Simulation summary

single Ta atom on S-deficient freestanding monolayer 1T-TiS2, with a closest pair of S atoms removed from the top and bottom surfaces, adatom binding site, substrate supercell of 46 atoms by r2SCAN+rVV10 => electron work function at the surface on the atom's side 5.13 eV
Mo(110), with half a layer of O in threefold hollows (2×1), after adsorbing 21.5 F per nm², 1.12 nm² cell by r2SCAN+rVV10 (remark: a rebuilt layer, which a real surface needn't reach; this method missed its lab check on level shifts) => vacuum level relative to the Fermi level 6.92 eV, shift in work function (ΔΦ) caused by the surface modification 1.74 eV